Within PET-OMat-S (machine-learned potential), TiFeAs in P-62m is found to have a ΔHf of -0.7 eV/atom.
triclinic K₂PbSSe in P-1 was studied in HISS, where its computed largest spacing between adjacent energy levels near the Fermi level equals 1.892 eV and its computed energy separation between the highest filled and lowest empty states equals 1.892 eV.
Within r2SCAN, the (110) surface of TaNbWMo in F-43m (4.5 Å film) is found to have a D(E) averaged from about 0.2 eV below to about 0.2 eV above EF of 1.299 states/eV per atom.
Within HSE06, tetragonal Y₄Au₅In in P4/mmm is found to have a D(E) averaged from about 0.4 eV below to about 0.4 eV above EF of 0.459 states/eV per atom.